{"formula": "rock-salt neptunium antimonide", "xc": "MS-PBEl", "magnetic moment [μ_B/atom]": 1.96}
{"formula": "ErSCl", "sg": "Pmmn, orthorhombic", "xc": "rVV10", "magnetic moment [μ_B/atom]": 1.00}
{"formula": "silver nickelate", "case": "thin (100)-oriented layer, about 10 Å thick (on the ordered crystal's own axes), with S for the outermost O", "xc": "PBEsol", "magnetic moment [μ_B/atom]": 0.09}
{"formula": "NiPt3", "case": "thin (100)-oriented layer, about 8 Å thick, with V for the outermost Ni", "xc": "PBEsol", "magnetic moment [μ_B/atom]": 0.01}